DFT results

Task: estimate the HSE12 result for the (110) surface of B2NP (Pmc21) (12.5 Å film).
Answer: electron affinity 3.69 eV

Task: estimate the DFT-PBEsol result for TlGaO₂ (0 1 0) (No. 46) (slab thickness = 4.0 Å).
Answer: electron affinity 3.28 eV